Computed values

A Ga atom (bonded to 4 O; 3.08 Å from the defect) at interstitial H (charge -1; as H on metal; nearest metals Zn at 1.7 Å, Ga at 1.7 Å, Ga at 3.1 Å, Ga at 3.4 Å and Zn at 3.5 Å) in a-InGaZnO (In:Ga:Zn = 2:2:1) was studied in r²SCAN (remark: such values missed their lab check; a learned potential made the glass; usually not the lowest form at this charge), where its quadrupole coupling C_Q of ⁷¹Ga equals 13.1 MHz and its field-gradient asymmetry η equals 0.33.
A Ga atom (bonded to 4 O at 1.83 to 1.91 Å) in a-InGaZnO (In:Ga:Zn = 1:1:4) (defect-free, quenched sample 4) was studied in r²SCAN (remark: such values missed their lab check; a learned potential made the glass), where its quadrupole coupling C_Q of ⁷¹Ga equals 23.9 MHz and its field-gradient asymmetry η equals 0.35.
A Ga atom (bonded to 4 O; 3.30 Å from the defect) at an O vacancy (charge 0; the missing O was bonded to 3 Ga; nearest metals Ga at 1.5 Å, Ga at 1.6 Å, Ga at 2.5 Å, Ga at 3.3 Å and Ga at 3.3 Å) in amorphous Ga2O3 was studied in HSE06 on r2SCAN geometries (remark: such values missed their lab check; a learned potential made the glass; the sign means little, as η is near 1), where its quadrupole coupling C_Q of ⁷¹Ga equals 11.0 MHz.
Within LAK on r2SCAN geometries, a Ga atom (bonded to 4 O; 2.93 Å from the defect) at interstitial H (charge -1; as H on metal; nearest metals Zn at 1.6 Å, Ga at 2.0 Å, Zn at 2.2 Å, Zn at 2.8 Å and Ga at 2.9 Å) in melt-quenched amorphous InGaZnO₄ (quench rate 3 K/ps) (remark: such values missed their lab check; a learned potential made the glass; usually not the lowest form at this charge) is found to have a quadrupole coupling C_Q of ⁷¹Ga of -13.6 MHz.
Within HSE06 on r2SCAN geometries, a Ga atom (neighbours O at 1.82, 1.87 and 1.89 Å; H at 1.57 Å; nearest metal Ga at 2.85 Å; 1.57 Å from the defect) at an O vacancy holding one H (charge +1; as H on metal; the missing O was bonded to 2 Ga and 1 Zn; nearest metals Ga at 1.8 Å, Zn at 2.0 Å, Ga at 2.5 Å, Zn at 3.1 Å and Ga at 3.3 Å) in a-GaZnO (Ga:Zn = 2:1) (remark: such values missed their lab check; a learned potential made the glass) is found to have a quadrupole coupling C_Q of ⁷¹Ga of 21.7 MHz and a field-gradient asymmetry η of 0.69.
Within HSE06 on r2SCAN geometries, a Ga atom (bonded to 6 O; 3.72 Å from the defect) at an O vacancy holding one H (charge -1; as H on metal; the missing O was bonded to 1 In and 2 Ga; nearest metals In at 1.5 Å, Ga at 1.7 Å, Ga at 2.7 Å, Ga at 3.5 Å and In at 3.7 Å) in a-InGaO (In:Ga = 1:1) (remark: such values missed their lab check; a learned potential made the glass; metals trap two of the electrons, and in HSE06 such forms are almost never as stable as charge +1) is found to have a quadrupole coupling C_Q of ⁷¹Ga of -18.0 MHz.
A Ga atom (bonded to 4 O; 2.43 Å from the defect) at an O vacancy holding one H (charge +1; as H on metal; the missing O was bonded to 1 In and 2 Ga; nearest metals In at 1.9 Å, Ga at 2.4 Å, Ga at 2.7 Å, Zn at 3.2 Å and Zn at 3.3 Å) in a-InGaZnO (In:Ga:Zn = 2:1:1) was studied in HSE06 on r2SCAN geometries (remark: such values missed their lab check; a learned potential made the glass), where its quadrupole coupling C_Q of ⁷¹Ga equals 31.5 MHz.
Within LAK on r2SCAN geometries, a Ga atom (bonded to 4 O; 2.01 Å from the defect) at an O vacancy (charge 0; the missing O was bonded to 1 In, 1 Ga and 2 Zn; nearest metals Zn at 1.7 Å, In at 1.7 Å, Ga at 2.0 Å, Zn at 2.4 Å and Zn at 3.5 Å) in a-InGaZnO (In:Ga:Zn = 2:1:3) (remark: such values missed their lab check; a learned potential made the glass; it may ionize in a larger cell; includes a lasting rearrangement of the glass) is found to have a quadrupole coupling C_Q of ⁷¹Ga of 18.5 MHz.